diamond cubic Si (space group Fd-3m), S on Si's site next to Se on Si's site, charge +1, spin 1/2, about C3v symmetry, nucleus: Si with 4 Si at 2.35 to 2.36 Å, 3.86 Å from the atom with the most spin, mean of 3 alike by HSE06 (remark: probably depends on the cell's size; sensitive to the k-mesh; the isotropic part lacks core polarization) => weakest principal silicon-29 hyperfine coupling -14.3 MHz, intermediate-magnitude principal value of the ²⁹Si hyperfine tensor -14.4 MHz, largest-magnitude principal value of the ²⁹Si hyperfine tensor -15.8 MHz